When the reaction O-H* + Ru(EtCp)2 → O-Ru(EtCp)* + EtCpH (Ru(EtCp)2 = bis(ethylcyclopentadienyl)ruthenium) at a full inhibitor layer of 1,3-dimethylimidazol-2-ylidene (bound by IMe + H* → C5H9N2*; 0.7 per nm²) on methylated amorphous SiO2 (a model of SiOCH), with 2.8 Si-CH3 and 1.4 OH per nm² (1.45 nm² cell) is calculated with ωB97M-V//r2SCAN+rVV10 (remark: not checked against measurements; one patch of a glass that a learned potential made; the slab may have a lower form), the saddle-point energy relative to the isolated reactants is 1.65 eV, the activation barrier from the adsorbed state is 2.63 eV, the TS energy on the inhibited surface relative to that on the uninhibited surface, each at its best site is 0.21 eV, the reaction energy to the adsorbed products, relative to the separated reactants is 0.67 eV and the net reaction energy with reactants and products at infinite separation is 2.20 eV.